Computed values

compound  symmetry  system  theory  computed energy band gap [eV]
MgZr4N5  Immm, No. 71  +1.5% (001) biaxial strain  GGA-PBEsol  0.0
TaWN2  Imm2, No. 44  -  HSE  0.0
CoNiGeSi  Pm, No. 6  +1% (001) biaxial strain  LAK  0.0
Sc3HfCd4  P4/mmm, No. 123  -  HSE  0.0